Simulation summary

compound, symmetry, theory, result
KHf2Sb2O, P4/mbm, r²SCAN, surface energy of the most stable facet and termination 0.16 J/m²; WF of the most easily formed facet in its most stable termination 1.38 eV
Sc2Te, "Pnma, orthorhombic", r²SCAN, surface energy of the most stable facet and termination 0.51 J/m²; WF of the most easily formed facet in its most stable termination 4.33 eV
MgIn3As3Te, "C2/m, monoclinic", r2SCAN+rVV10, surface energy of the most stable facet and termination 0.34 J/m²; WF of the most easily formed facet in its most stable termination 6.63 eV
Ba3SiO5, "I4/mcm, tetragonal", r²SCAN, surface energy of the most stable facet and termination 0.67 J/m²
Ba4Nb9HO16, "Cmmm, orthorhombic", r²SCAN, surface energy of the most stable facet and termination 0.44 J/m²
Sc4CO3, I4/mmm, r²SCAN, surface energy of the most stable facet and termination 1.25 J/m²
Sc6Se5, "C2/m, monoclinic", r²SCAN, surface energy of the most stable facet and termination 0.46 J/m²; WF of the most easily formed facet in its most stable termination 3.13 eV
Rb2Sc9Te12, P-31m, r²SCAN, surface energy of the most stable facet and termination 0.24 J/m²